Simulation summary

rhombohedral Bi1 Sb1 Se1 Te2 (R3m, No. 160), freestanding sheet, 1 monolayer; PBE+D3(BJ); cleavage energy: 0.47 J/m²
monoclinic ordered W0.5Mo0.5S2 (C2/m, No. 12), freestanding sheet, 2L; MACE-MPA-0+D3(BJ) (machine-learned potential); cleavage energy: 0.51 J/m²
beta-GaS (P63/mmc, No. 194), freestanding sheet, 1 monolayer; LDA; cleavage energy: 0.14 J/m²
orthorhombic ordered SnS0.5Se0.5 (Amm2, No. 38), freestanding sheet, 2L; r²SCAN+rVV10; cleavage energy: 0.51 J/m²
monoclinic Mo2 S6 W1 (Cm, No. 8), freestanding sheet, 2L; PBE+D3(BJ); cleavage energy: 0.56 J/m²
CdI2-type SnSe2, freestanding sheet, 2L; PBE+D3(BJ); cleavage energy: 0.37 J/m²
orthorhombic O1 Sn1 (Pmn21, No. 31), freestanding sheet, 3L; rev-vdW-DF2; cleavage energy: 0.31 J/m²
CaBiS2F (P4/nmm), sheet, 2 layers; PET-OMat-S+D3(BJ) (machine-learned potential); cleavage energy: 0.67 J/m²
rhombohedral Ge1 Sb2 Se2 Te2 (R3m, No. 160), freestanding sheet, 1 monolayer; LDA; cleavage energy: 0.34 J/m²
rhombohedral Al1 As1 Cu1 I1 (R3m, No. 160), freestanding sheet, 1 monolayer; PBE+D3(BJ); cleavage energy: 0.60 J/m²
trigonal Hf1 Se1 Te1 (P3m1, No. 156), freestanding sheet, 2L; PBE+D3(BJ); cleavage energy: 0.48 J/m²
LaYO2I2 (Imma), sheet, 1 layer; PBE+D3(BJ); cleavage energy: 0.31 J/m²
monoclinic Cd2 Cl6 Zn1 (C2/m, No. 12), freestanding sheet, 2L; PBE+D3(BJ); cleavage energy: 0.20 J/m²
monoclinic C1 I1 Y1 (C2/m, No. 12), freestanding sheet, 1 monolayer; LDA; cleavage energy: 0.16 J/m²
rhombohedral ordered In0.5Ga0.5Se (R3m, No. 160), freestanding sheet, 4L; MACE-MPA-0+D3(BJ) (machine-learned potential); cleavage energy: 0.33 J/m²
orthorhombic O1 Pb1 (Pmn21, No. 31), freestanding sheet, 4L; rev-vdW-DF2; cleavage energy: 0.28 J/m²
1T-TaS2, freestanding sheet, 1 monolayer; rev-vdW-DF2; cleavage energy: 0.43 J/m²
trigonal S1 Se1 Si1 (P3m1, No. 156), freestanding sheet, 3L; PET-MAD-S 1.6+D3(BJ) (machine-learned potential); cleavage energy: 0.40 J/m²
ZrSeTe (P3m1), sheet, 1 layer; PBE+D3(BJ); cleavage energy: 0.49 J/m²
hexagonal Al1 N1 (P-6m2, No. 187), freestanding sheet, 3L; rVV10; cleavage energy: 0.58 J/m²
arsenolamprite (As), freestanding sheet, 1 monolayer; PBE+D3(BJ); cleavage energy: 0.63 J/m²
trigonal Ge1 Se2 (P-3m1, No. 164), freestanding sheet, 4L; optB88-vdW; cleavage energy: 0.39 J/m²
GaTe (R3m), sheet, 2 layers; PBE+D3(BJ); cleavage energy: 0.32 J/m²
3R-MoSSe, freestanding sheet, 1 monolayer; PET-OMat-S+D3(BJ) (machine-learned potential); cleavage energy: 0.54 J/m²
monoclinic Br6 Gd1 Y1 (C2, No. 5), freestanding sheet, 2L; PBE+D3(BJ); cleavage energy: 0.18 J/m²
orthorhombic GeSe, freestanding sheet, 2L; rev-vdW-DF2 (remark: doubtful); cleavage energy: 0.47 J/m²
monoclinic ordered MoS0.5Se1.5 (C2/m, No. 12), freestanding sheet, 2L; LDA; cleavage energy: 0.33 J/m²
graphite (C) (P63/mmc, No. 194), freestanding sheet, 2L; vdW-DF2; cleavage energy: 0.43 J/m²
1T-Nb2CS2, freestanding sheet, 3L; LDA; cleavage energy: 0.22 J/m²
In3GaTe2Se2 (Cm), sheet, 2 layers; PET-OMat-S+D3(BJ) (machine-learned potential); cleavage energy: 0.31 J/m²
1T-TiSe2, freestanding sheet, 4L; PBE+D3(BJ); cleavage energy: 0.61 J/m²
monoclinic Pt1 S2 Se2 Sn1 (Pm, No. 6), freestanding sheet, 3L; SevenNet-l3i5+D3(BJ) (machine-learned potential); cleavage energy: 0.48 J/m²